Simulation summary

(2×2)-O_hcp/Ru(0001) at θ_O = 0.25, C atom (bonded to H and 2 C, and to Ru of the surface; one of 4 alike) of intact adsorbed benzaldehyde, coverage = 0.99/nm2 by RPBE ΔSCF on r2SCAN+rVV10 geometries (remark: not checked against measurements; a bond of the surface opens) => core-level C 1s binding-energy shift (relative to C bonded to H and 2 C in gaseous benzaldehyde, 1.38 and 1.40 Å from its heavy neighbours, after adding the adsorbate-free surface's work function) -1.55 eV
reaction MoO2(acac)* → MoO(acac)* + O* on Mo(110), acac: acetylacetonate by rev-vdW-DF2 (remark: this method missed its lab check; the barrier may be too low, as DFT didn't follow the whole path) => activation barrier from the adsorbed reactant 0.22 eV
a-SiO2 (4.1 OH/nm²), (cyclopentadienyl)tris(dimethylamido)hafnium adsorbed on a full inhibitor layer of HCOOH (bound by HCOOH + OH* → CHO2* + H2O; 4.1 per nm²), surface cell area 1.45 nm² by transition-state theory on ωB97M-V//r2SCAN+rVV10 (remark: not checked against measurements; one patch of a glass that a learned potential made; the slab has a lower form; with estimated vibrations) => log10 of the rate constant of molecular desorption in s⁻¹ (150 °C) 11.8
C [Fd-3m], N on C's site, neutral, 1 unpaired electron, 1e20 defects/cm³ by PBEsol (partly with r2SCAN force constants) + T-matrix and Boltzmann transport (remark: the same calculation in r2SCAN missed its lab check; leaves out scattering by the defect's spin or reorientation; from a small supercell, whose images affect the defect strongly) => mean phonon-defect scattering rate from the mass change alone (4 THz) 0.0013 ns⁻¹, mean phonon-defect scattering rate from the mass change alone (6 THz) 0.0067 ns⁻¹, mean phonon-defect scattering rate from the mass change alone (8 THz) 0.023 ns⁻¹, mean phonon-defect scattering rate from the mass change alone (12 THz) 0.16 ns⁻¹, mean phonon-defect scattering rate from the mass change alone (16 THz) 0.94 ns⁻¹, mean phonon-defect scattering rate from the mass change alone (24 THz) 2.6 ns⁻¹
amorphous ternary oxide containing indium and gallium in a mole ratio of 1 to 5, O atom (bonded to 3 Ga; 2.62 Å from the defect) at an O vacancy holding two H (charge 0; as two H on metals; the missing O was bonded to 3 Ga; nearest metals Ga at 2.0 Å, Ga at 2.0 Å, Ga at 2.5 Å, Ga at 3.2 Å and Ga at 3.6 Å) by DFT-r2SCAN (remark: such values missed their lab check; a learned potential made the glass; the sign means little, as η is near 1) => quadrupole coupling C_Q of ¹⁷O 3.80 MHz, field-gradient asymmetry η 0.95
amorphous oxide with a metal composition of In:Ga:Zn = 1:3:2, Ga atom (bonded to 4 O; 1.94 Å from the defect) at an O vacancy (charge 0; the missing O was bonded to 3 Ga; nearest metals Ga at 1.4 Å, Ga at 1.7 Å, Ga at 1.9 Å, Zn at 3.5 Å and Zn at 3.5 Å) by HSE06 on r2SCAN geometries (remark: such values missed their lab check; a learned potential made the glass) => quadrupole coupling C_Q of ⁷¹Ga 28.7 MHz
gaseous InMe2(tBu), name: (tert-butyl)dimethylindium by binary-encounter-Bethe (BEB) theory on Hartree-Fock orbitals with an ωB97M-V threshold (remark: not checked against measurements) => peak total electron-impact ionization cross section 21.1 Å², electron energy at the peak of the ionization cross section 74 eV
diamond-cubic Ge [Fd-3m], Mo on Ge's site, net spin 2 μB at charge 0 and 1 μB at charge -1 by HISS + one-dimensional multiphonon theory with HSE06 coupling (remark: the spin is unsure; other routes probably dominate; such values missed their lab check badly, and real capture can be far faster) => direct multiphonon capture cross-section at 300 K (electron capture at charge 0) 2.5e-19 cm²
bare TiN(100), reaction MoOCl4 → MoOCl3* + Cl* at a full inhibitor layer of butylphosphonic acid (bound by BuPO3H2 → PC4H10O3* + ½ H2; 5.6 per nm²), less one molecule per cell,, 1.78 nm² cell, gas at 10 Pa by transition-state theory on r2SCAN+rVV10 (remark: not checked against measurements; a product has no bond to the surface, and might desorb; each molecule is taken to wait as the bound ion; from a constrained structure, not a true saddle; its electronic state is in doubt; the adsorbed precursor is ionized, so this holds only at about one per cell; the product can fall back, so it assumes a further step that takes 1 s; with estimated vibrations) => log10 of the net rate per site in s⁻¹, ignoring competing reactions (250 °C) 0.0, log10 of the net rate per site in s⁻¹, ignoring competing reactions (400 °C) -0.4, log10 of the net rate per site in s⁻¹, ignoring competing reactions (550 °C) -2.0
amorphous In-Ga-Zn oxide (In:Ga:Zn = 1:3:6), O atom (bonded to 4 Zn; 3.04 Å from the defect) at interstitial H (charge +1; as a hydroxyl; nearest metals Zn at 2.5 Å, In at 2.5 Å, Zn at 2.8 Å, In at 2.8 Å and Zn at 2.8 Å) by HSE06 on r2SCAN geometries (remark: such values missed their lab check; a learned potential made the glass) => quadrupole coupling C_Q of ¹⁷O 1.98 MHz
In–As bond oxidation in InCl2(H2O)-AsH2 (InAs cluster model) by aqueous Br2, explicit solvation by 3 extra H2O, etchant conc. 1 M, nonconcerted oxidation, alternate mechanism to the lowest found by ωB97M-V/SMD//B3LYP-D4 (remark: this method missed its lab check; rough, as a constrained structure stands in for a saddle; the vibrations don't confirm a saddle; the metal has fewer neighbors than in many solids, so may react far more easily than its film; the metal may hold too few waters; ωB97M-V's barriers on metals are below measured ones) => Gibbs energy barrier at 25 °C (largest rise from the reactants or any minimum reached first) 23.4 kJ/mol
HF adsorbed on the clean β-Si3N4(0001) surface, coverage 0.67 per nm², reacted: split into F (on Si) and H (on N), 1 F-H bond opened by RPBE-D3//r2SCAN+rVV10 (remark: not checked against measurements; the surface is metastable, as it has a lower form) => reactive adsorption energy from the gas (negative if exothermic) -3.71 eV
asymmetric 35.4° grain boundary (1 -4 1)/(-11 -4 5) (Σ27) in fcc Ag by DFT-PBEsol (remark: not checked against measurements) => grain boundary energy 0.7 J/m²
rhombohedral Sb2Te3 [R-3m], As on Sb's site by DFT-HSE06 (remark: this method missed its lab check) => only stable charge 0.00 e
Si(100)-(2×1), with one F on each dimer atom, etch step F2(g) → F (on a further Si and a further Si) + F (on a further Si), with the surface's Si-Si parted (the first reaction of F2 near the Sn-Si back bond of (*Si)SnF3; once the site has reacted with 2 F2; Sn in place of the reacting Si atom), 1.18 nm² cell by RPBE//r2SCAN+rVV10 (remark: not checked against measurements) => adsorption energy before reaction (negative if bound) 0.14 eV, reaction energy (from the separated reactants to the product) -4.67 eV
pair of neutral Ga and Au atoms in vacuum, vs. E_cm, classical scattering on the repulsive part of V(r), lowest state found by scalar-relativistic r2SCAN (remark: not checked against measurements) => momentum-transfer cross section (at 100 eV) 4.70 Å², momentum-transfer cross section (at 300 eV) 3.06 Å², momentum-transfer cross section (at 1000 eV) 1.72 Å², momentum-transfer cross section (at 3000 eV) 0.962 Å²